compound; system; theory; shortest bond length Zr-O [Å]; longest bond length Zr-O [Å]; bond length Zr-I (to the adsorbate) [Å]
OH-terminated m-ZrO2(-111) (4.5 bridging OH nm⁻²); "surface Zr atom (bonded to 6 O, and to I of the adsorbate; 1.6 Å below the adsorbate-free surface's top heavy atom) beside intact adsorbed EtI, θ = 0.75 nm⁻²"; r2SCAN+rVV10; 2.01; 2.32; 3.24